Calculated properties

When Sb on Ru's site in amorphous Ru50Zr50 (mean over sites) is calculated with RPBE on r²SCAN geometries (remark: not checked against measurements; a learned potential made the glass; some hops differ from the host atom's; sites were chosen for an easy hop of the host's atom), the impurity–vacancy binding energy with a neighboring V_Ru (positive values mean attraction) is 0.17 eV.
When substitutional Pt on the Ru site in amorphous Ru37Ta37N26 (averaged over the different sites) is calculated with RPBE on r²SCAN geometries (remark: not checked against measurements; a learned potential made the glass; only 1 site gave a value; sites were chosen for an easy hop of the host's atom), the impurity–vacancy binding energy with a neighboring V_Ru (positive values mean attraction) is 0.10 eV and the relative activation energy for vacancy hopping vs Ru (barrier difference less binding) is -0.51 eV.
When substitutional Na on the Ru site in amorphous Ru50Ti50 (averaged over the different sites) is calculated with PBEsol on r²SCAN geometries (remark: not checked against measurements; a learned potential made the glass; only 2 sites gave a value; sites were chosen for an easy hop of the host's atom), the impurity–vacancy binding energy with a neighboring V_Ru (positive values mean attraction) is 0.11 eV.
When Pd on Ru's site in amorphous Ru80P20 (mean over sites) is calculated with r2SCAN (remark: not checked against measurements; a learned potential made the glass; sites were chosen for an easy hop of the host's atom), the impurity–vacancy binding energy with a neighboring V_Ru (positive values mean attraction) is 0.26 eV and the E_m (hop into adjacent Ru vacancy) is 0.78 eV.